DFT results

With harmonic transition-state theory on optB88-vdW//rev-vdW-DF2, we obtain for the reaction SiHOC(CH3)(CHC(CH3)(O))* → acac* + SiH* on Rh(211) (acac: acetylacetonate) (remark: the same calculation in rev-vdW-DF2 missed its lab check on barriers; a bond is so stretched that an adsorbate may be little more than its pieces) a log10 of the forward rate constant in s⁻¹ (200 °C) of 9.8, a log10 of the forward rate constant in s⁻¹ (300 °C) of 10.4 and a log10 of the forward rate constant in s⁻¹ (400 °C) of 10.7.
Calculations on the reaction SiCl4 → SiCl3* + Cl* on buckled-dimer p(2×2) phase of the clean (100) face of germanium (surface cell area 1.28 nm²) with HSE06-D3(BJ)//r²SCAN+rVV10 (remark: r2SCAN+rVV10 missed its lab check on barriers; a lower path may exist) yield an activation barrier (from the adsorbed state) of 0.48 eV and a transition-state energy (relative to the separated reactants) of -0.15 eV.